Calculated properties

Calculations on a neutral Si vacancy (site 1 of 3) in Ca2Rh3AlSi4 in P-4m2 (30-atom cell, from the pure elements) with SevenNet-0 (machine-learned potential) yield an energy of formation of 1.70 eV.
Calculations on neutral Li_i in monoclinic Pb5S2Se2Te in Cm (30-atom simulation cell, with respect to the elemental phases) with DFT (PBEsol) yield an energy of formation of -0.46 eV.
With PET-OMat-S (machine-learned potential), we obtain for a neutral Ti-on-Mo antisite in TiTaMo2Co12 in P-6m2 (48-atom cell, from the pure elements) an energy of formation of -0.75 eV.
Calculations on neutral Te_I in tetragonal Cs2TeCl4I2 in I4/m (36-atom simulation cell, with respect to the elemental phases) with DFT (PBEsol) yield an energy of formation of 2.07 eV.
Calculations on neutral v_Cu (site 3 of 3) in monoclinic MgCu9Sn2 intermetallic in C2/m (36-atom simulation cell, with respect to the elemental phases) with SevenNet-0 (machine-learned potential) yield an energy of formation of 0.68 eV.
With hybrid DFT (HSE06), we obtain for neutral v_H in heterogenite (HCoO2) in R-3m (64-atom simulation cell, with respect to the elemental phases) (remark: doubtful: it includes the strain energy of another functional's geometry) an energy of formation of 2.95 eV.
With SevenNet-l3i5 (machine-learned potential), we obtain for a neutral U vacancy in U2PtC2 in I4/mmm (25-atom cell, from the pure elements) an energy of formation of 3.02 eV.
Calculations on neutral Cu_i in cubic Fr2NiCl6 (francium nickel chloride) in Fm-3m (36-atom simulation cell, with respect to the elemental phases) with rMS-RPBEl (remark: doubtful: it includes the strain energy of another functional's geometry) yield an energy of formation of -0.71 eV.
Calculations on a neutral Sn-on-Mg antisite (next to 3 Mg, 1 Sn and 12 Zn) in Mg3Zn8Sn in P3m1 (36-atom cell, from the pure elements) with hybrid DFT (HSE06) (remark: doubtful: it includes the strain energy of another functional's geometry) yield an energy of formation of 0.88 eV.
Calculations on neutral Cu_i in rhombohedral GaAl6P7 (gallium aluminum phosphide) in R3 (28-atom simulation cell, with respect to the elemental phases) with DFT (r2SCAN) yield an energy of formation of 2.20 eV.
With hybrid DFT (HSE06), we obtain for neutral v_Ge (site 3 of 3) in triclinic SrGe2O5 in P-1 (48-atom simulation cell, with respect to the elemental phases) (remark: doubtful: it includes the strain energy of another functional's geometry) an energy of formation of 9.17 eV.
Calculations on neutral Ta_W (site 2 of 3) in orthorhombic Ta3W2Mo intermetallic in Cmmm (36-atom simulation cell, with respect to the elemental phases) with hybrid DFT (HSE06) (remark: doubtful: it includes the strain energy of another functional's geometry) yield an energy of formation of 0.29 eV.